Simulation summary

Zr3S in Cmcm, (041) surface by r2SCAN+rVV10 => work function 3.72 eV